First-principles data

## corundum-type Mg4Ta2O9
the study of doping limits (r2SCAN, against HSE06's band edges) results
n-type doping limit below the conduction-band bottom: 0.47 eV
p-type doping limit above the valence-band top: 1.68 eV
lower doping limit: 0.47 eV

## Ca3Co(CN)3 [No. 176]
the study of doping limits (r2SCAN, against HSE06's band edges) results
n-type doping limit below the conduction-band bottom: 0.204 eV
p-type doping limit above the valence-band top: 0.85 eV